With PBE+D3(BJ), we obtain for neutral interstitial chlorine (Cl_i) in β-titanium trichloride (24-atom simulation cell, Ti-rich chemical potentials) a formation energy of 2.5 eV.
With r2SCAN+rVV10, we obtain for a free-standing 2D crystal of HfTeSe a work function of 4.9 eV.
Calculations on the (11-20) surface of Zn4S3Se in P3m1 (slab thickness = 5.7 Å) with PBEsol yield a surface energy of 0.5 J/m2.
With PBEsol, we obtain for the (11-20) surface of CuPt-ordered InAlP2 (slab thickness = 8.0 Å) a surface energy of 0.8 J/m2.